{"compound": "MgNi2W3O12", "space_group": "P2/c", "method": "r2SCAN+U with the gap of HSE06, with independent particles", "imaginary refractive index k of the film at 248 nm": 0.58, "index of refraction of the film at 248 nm": 3.07}
{"compound": "La3Zn3Ge2SbO14(11-21)", "space_group": "P3", "method": "DFT-r2SCAN", "surface energy [J/m2]": 1.07}